First-principles data

When ScPdNiGa(110) surface (F$\bar{4}$3m) (8.7 Å thick) is calculated with SevenNet-l3i5 (machine-learned potential), the surface energy is 0.95 J m⁻².
When S incorporated on the O sublattice in Sr$_{2}$CuO$_{2}$Cl (R$\bar{3}$m) (1-in-8 replacement) is calculated with SevenNet-l3i5+D3(BJ) (machine-learned potential), the substitution energy is 2.34 eV.
When Sc incorporated on the Ti sublattice in TiAl$_{3}$ (C2/m) (1-in-9 replacement) is calculated with HSE06, the substitution energy is 0.45 eV.
We ran PET-OMAD-S (machine-learned potential) on Ti$_{4}$BiN$_{2}$S (P$\bar{6}$m2) and found that its lowest zone-center optical phonon frequency (negative if imaginary) is 66.52 cm^-1.
When NbWTe4 (P-3m1) is calculated with r2SCAN+rVV10, the DOS near E$_{F}$ (about ±0.4 eV) is 0.442 states/eV per atom.
When CdGe$_{2}$O$_{5}$(010) surface (P$\bar{1}$) (9.9 Å thick) is calculated with PBEsol, the ionisation energy is 6.81 eV.
When Zr$_{2}$Sn(11$\bar{2}$0) surface (P6$_{3}$/mmc) (10.0 Å thick) is calculated with HSE06, the E$_{vac}$ − E$_{F}$ is 4.12 eV.
We ran r2SCAN+SOC on In$_{2}$Ga$_{2}$S$_{5}$Se (C2) and found that its effective mass of electrons is 0.08 m₀.
When Si incorporated on the P sublattice (next to 3 P) in P$_{2}$Se (P2$_{1}$/m) (1-in-16 replacement) is calculated with r2SCAN+D3(BJ), the unit cell dimension a is 5.280 Å, the unit-cell parameter b is 3.384 Å, the unit cell dimension c is 7.382 Å, the doped-site bond distance d$_{avg}$, averaged over the 3 nearest neighbours is 2.315 Å and the relative change in mean atomic volume is -0.475 %.
We ran PBEsol on S incorporated on the N sublattice (site 3 of 6) in ordered Zr$_{0.5}$Ti$_{0.5}$N (P4mm) (1-in-24 replacement) and found that its substitution energy is 3.32 eV.
When a thin film exposing the (100) face of AgIn (~13 Å thick, indexed on the ordered crystal's axes, outermost In replaced by Sn) is calculated with PBEsol, the average nearest-neighbour interatomic distance is 2.789 Å, the distance between the outermost atomic planes is 11.15 Å and the first-neighbor distance from a substitutional site to the film's host atoms is 2.802 Å.
When a thin film exposing the (100) face of AuIn$_{3}$ (approx. thickness 10 Å, Ag instead of the outermost In) is calculated with PBEsol (remark: doubtful: the cells may differ in a second way, such as a distortion that only some of them made, so their differences needn't come from the stated change), the E$_{vac}$ − E$_{F}$ is 4.48 eV.
When the (11-20) surface of MgTi2C (R3m) (7.7 Å film) is calculated with PET-OMAD-S (machine-learned potential), the surface energy is 2.16 J m⁻².
When Cd$_{2}$Hg$_{2}$ZnSe$_{5}$ (I$\bar{4}$m2) is calculated with HSE06, the computed smallest valence-to-conduction band gap at the same k-point is 0.746 eV.
When ordered NbW$_{0.5}$Mo$_{0.5}$(110) surface (Fm$\bar{3}$m) (9.0 Å thick) is calculated with BEEF-vdW, the computed band-gap energy is 0.00 eV.
We ran HSE06+D3(BJ) on TaW3S4Se4 (Cm) and found that its DOS near E$_{F}$ (about ±0.4 eV) is 0.192 states/eV per atom.
We ran BLYP on Zr substituting for Hf in HfRhNiZn (I-4m2) (1 in 8) and found that its DOS near E$_{F}$ (about ±0.4 eV) is 0.415 states/eV per atom.
When Ag$_{2}$HgSiOTe$_{2}$Se (Cm) is calculated with SevenNet-0 (machine-learned potential), the polycrystalline transverse sound velocity is 1.088 km s⁻¹ and the θ$_{D}$^el is 122.0 K.
When InAlAsSb (P3m1) is calculated with HSE06, the computed largest spacing between adjacent energy levels near the Fermi level is 0.326 eV and the computed HOMO-LUMO gap is 0.326 eV.
We ran BEEF-vdW on Pb incorporated on the Si sublattice (site 4 of 4) in La$_{2}$NiCuSi$_{4}$ (C2) (1-in-16 replacement) and found that its DOS near E$_{F}$ (about ±0.4 eV) is 0.360 states/eV per atom.
When NbV$_{2}$Ga$_{2}$ (C2/m) is calculated with r2SCAN-L, the DOS near E$_{F}$ (about ±0.2 eV) is 0.563 states/eV per atom.
When a thin film exposing the (001) face of Pb$_{8}$Te (ca. 10 Å thick) is calculated with PBEsol, the E$_{vac}$ − E$_{F}$ is 3.86 eV.
When Ba incorporated on the Y sublattice (15-fold site) in Y$_{5}$Si$_{3}$ (P6$_{3}$/mcm) (1-in-20 replacement) is calculated with HSE06, the DOS near E$_{F}$ (about ±0.4 eV) is 0.452 states/eV per atom.
We ran r2SCAN on Mn substituting for Cr (site 2 of 4) in Cr2Nb2C3Si (P3m1) (25% Mn) and found that its unit cell dimension a is 3.078 Å, its unit cell dimension c is 22.32 Å, its doped-site bond distance d$_{avg}$, averaged over the 6 nearest neighbours is 2.139 Å and its relative change in mean atomic volume is -0.054 %.